Simulation summary

crystal  symmetry  method  result
Ni3Cu3Zn  P63/m, hexagonal  DFT (r2SCAN)  magnitude of CQ(Cu) 6.76 MHz; highest Cu NQR frequency 3.86 MHz; EFG tensor eigenvalue Vzz for Zn 1.25 ×10²¹ V/m²; ηQ(Zn) 0.05; magnitude of CQ(Zn) 3.68 MHz; highest Zn NQR frequency 1.10 MHz
CaLa2SnO6  R-3, rhombohedral  DFT (r2SCAN)  magnitude of CQ(O) 2.33 MHz; highest O NQR frequency 0.628 MHz
MnMoF6  R-3  r²SCAN+U  magnitude of CQ(Mo) 9.21 MHz; highest Mo NQR frequency 2.76 MHz; EFG tensor eigenvalue Vzz for F 9.69 ×10²¹ V/m²; ηQ(F) 0.20
HfPdAu4  C2/m, monoclinic  DFT (r2SCAN)  magnitude of CQ(Pd) 242 MHz; highest Pd NQR frequency 72.4 MHz